We ran DFT (r2SCAN) on rhenium substituting for cadmium in CdTe (charge +1, atom: Cd with 4 Te at 2.82 to 2.93 Å, 4.6 Å from the defect) and found that its net Bader charge on Cd in the ground state is 0.59 e and its Δq_Bader(Cd) relative to the pristine bulk is -0.01 e.